At the r2SCAN+rVV10 level, GeAs in R-3m shows a 450 nm reflectance of 44 %, a 550 nm reflectance of 39 %, a 633 nm reflectance of 40 % and a 650 nm reflectance of 40 %.
According to r2SCAN meta-GGA, Zr4CuC2 in Cmcm has a 450 nm reflectance of 38 %, a 550 nm reflectance of 40 %, a 633 nm reflectance of 43 % and a 650 nm reflectance of 45 %.
At the r2SCAN meta-GGA level, YPt2O6 in P-31m shows a 450 nm reflectance of 21 %, a 550 nm reflectance of 20 %, a 633 nm reflectance of 16 % and a 650 nm reflectance of 15 %.
At the r2SCAN meta-GGA level, ScZrSnC in P63mc shows a 450 nm reflectance of 48 %, a 550 nm reflectance of 52 %, a 633 nm reflectance of 53 % and a 650 nm reflectance of 52 %.
At the r2SCAN meta-GGA level, Pd5Cu4Au in P4/mmm shows a 450 nm reflectance of 56 %, a 550 nm reflectance of 60 %, a 633 nm reflectance of 62 % and a 650 nm reflectance of 63 %.
At the r2SCAN meta-GGA level, MgAg6Ga in P-1 shows a 450 nm reflectance of 75 %, a 550 nm reflectance of 81 %, a 633 nm reflectance of 85 % and a 650 nm reflectance of 85 %.
At the r2SCAN meta-GGA level, Ba2RhN2 in I4/mmm shows a 450 nm reflectance of 33 %, a 550 nm reflectance of 33 %, a 633 nm reflectance of 29 % and a 650 nm reflectance of 29 %.
According to r2SCAN meta-GGA, Y2Co3Ni in R-3m has a 450 nm reflectance of 56 %, a 550 nm reflectance of 54 %, a 633 nm reflectance of 56 % and a 650 nm reflectance of 57 %.
At the r2SCAN meta-GGA level, CaPdCuGa in R3m shows a 450 nm reflectance of 42 %, a 550 nm reflectance of 58 %, a 633 nm reflectance of 69 % and a 650 nm reflectance of 71 %.
According to r2SCAN meta-GGA, Y4NiRh2 in R-3m has a 450 nm reflectance of 38 %, a 550 nm reflectance of 49 %, a 633 nm reflectance of 54 % and a 650 nm reflectance of 54 %.
According to r2SCAN meta-GGA, Ca4Au in Fdd2 has a 450 nm reflectance of 67 %, a 550 nm reflectance of 71 %, a 633 nm reflectance of 76 % and a 650 nm reflectance of 77 %.
According to r2SCAN meta-GGA, La2Rh5Ge4 in Fmmm has a 450 nm reflectance of 44 %, a 550 nm reflectance of 48 %, a 633 nm reflectance of 50 % and a 650 nm reflectance of 50 %.
According to r2SCAN meta-GGA, Ca4YAu5 in P4/mmm has a 450 nm reflectance of 42 %, a 550 nm reflectance of 38 %, a 633 nm reflectance of 66 % and a 650 nm reflectance of 70 %.
According to r2SCAN meta-GGA, HfTiB3 in Cmcm has a 450 nm reflectance of 50 %, a 550 nm reflectance of 50 %, a 633 nm reflectance of 52 % and a 650 nm reflectance of 52 %.
According to r2SCAN meta-GGA, CaAu8In3 in R3m has a 450 nm reflectance of 56 %, a 550 nm reflectance of 59 %, a 633 nm reflectance of 65 % and a 650 nm reflectance of 66 %.
At the r2SCAN meta-GGA level, V2Ni4Pt3 in C2/m shows a 450 nm reflectance of 69 %, a 550 nm reflectance of 71 %, a 633 nm reflectance of 71 % and a 650 nm reflectance of 70 %.